First-principles data

NiSi(010) (clean surface, Pnma indexing, b = shortest axis), surface Si atom (bonded to 4 Ni and Si, and to Si of the adsorbate; 0.1 Å above the adsorbate-free surface's top heavy atom; one of 2 alike) beside reacted SiI4 (split into I2Si (on Ni and Si) and 2 × I (on Ni and Si)), coverage 0.89 per nm² by r²SCAN+rVV10 (remark: the thin slab distorts; the surface is metastable, as it has a lower form; other products may be lower) -> shortest bond length Si-Ni 2.24 Å, longest bond length Si-Ni 2.39 Å, bond length Si-Si 2.53 Å, bond length Si-Si (to the adsorbate) 2.33 Å